Formula; Space group; System; Functional; Remark; Result
gaseous IrOF4; -; name: tetrafluorooxoiridium; G0W0@ωB97X-D3(BJ)//ωB97X-D3(BJ); not checked against measurements; "ionisation energy of occupied level 19, counted from the highest, degenerate levels grouped 36.1 eV; ionisation energy of occupied level 20, counted from the highest, degenerate levels grouped 38.0 eV"
near-interface N_O in an a-SiO2/a-InGaZnO4 stack; -; z = 6.5 Å into a-InGaZnO4 (z = 0 at interface 1), bonding neighbors: 1 Ga, 1 In, 1 Zn; HISS; "one site in one model; a metastable level in HSE06; includes a wider rearrangement of the stack; its depth differs with its charge; the same calculation in HSE06 missed its lab check"; thermodynamic charge-state transition energy (+1/0) measured from the valence band top of amorphous InGaZnO4 2.37 eV
baddeleyite-type HfO2; -; Sr-Li pair (Sr_Hf–Li_i), N↑ − N↓ equivalent to 0 μB at q = +1 and 1 μB at q = 0; HSE06 hybrid DFT; one charge is never the lowest (negative U); "(+/0) charge transition level above the VBM 1.32 eV; (+/0) charge transition level below the CBM 4.40 eV"
gas-phase ion-pair formation e⁻ + Sn(hmds)(OH) → Sn(OH)⁺ + hmds⁻ + e⁻; -; hmds: bis(trimethylsilyl)amido; ωB97M-V//ωB97X-D3(BJ); not checked against measurements; reaction threshold energy from thermochemistry at 0 K 7.60 eV
single Si vacancy in the near-interface region of Si2N2O on (001)-oriented Si; -; Δz = 5.0 Å into Si from interface 2, site with coordination 4 (all Si); TASK; "one site in one model; a nearby site is lower; a lower state of another sort isn't counted; the same calculation in HSE06 missed its lab check"; thermodynamic transition level ε(0/-1) relative to the Si valence band maximum 0.80 eV
4H-SiC; P6_3mc; C-F pair (C_Si–F_i), at the h site of Si, total magnetic moment 1 μ_B for q = 0 and 0 μ_B for q = -1, metastable configuration for q = -1; r2SCAN meta-GGA; "one charge is never the lowest (negative U); the pair isn't bound at some charges; from an extrapolated curve; such barriers missed their lab check, and real ones can be far lower"; classical hole capture barrier at charge -1 from the configuration coordinate diagram 0.53 eV
[Hf(C2H4NO2)(C2H5NO2)(OH)(H2O)3]²⁺ in aqueous solution; -; "pentagonal bipyramidal, singlet, ligand bound by 1 amine N and 2 carboxyl O, protonated at amine N; ligand, in any protonation state: glycinate"; B3LYP-D4/C-PCM with 12 explicit outer waters; -; "average Hf–O(carboxyl) bond length 2.175 Å; mean hafnium–amine nitrogen bond length 2.351 Å; average Hf–O distance to the hydroxo ligands 1.949 Å; mean hafnium–oxygen distance for inner-sphere water ligands 2.249 Å; number of solute–outer water hydrogen bonds with the solute as donor 9; H-bond count with outer waters (solute as acceptor) 5"
acid hydrolysis of the Ge–Se bond in the GeSe cluster model GeH2(OH)-SeGeH3 by aqueous H3O⁺; -; 3 additional explicit water molecules, 1 M etchant, associative mechanism; r²SCAN-D4/SMD//B3LYP-D4; "this method missed its lab check; probably too high, as the hydronium must stay beside the bond"; "G(reactant complex) − G(separated reactants) at 25 °C 23.0 kJ/mol; Gibbs energy of the first transition state relative to the separated reactants, 4 H transfers, 25 °C 99.1 kJ/mol; Gibbs free energy of the first intermediate (bond intact) relative to the separated reactants at 25 °C 93.3 kJ/mol; G(INT2, adduct) − G(separated reactants) at 25 °C 77.4 kJ/mol; ΔG of the product complex vs. separated reactants (25 °C) 53.0 kJ/mol"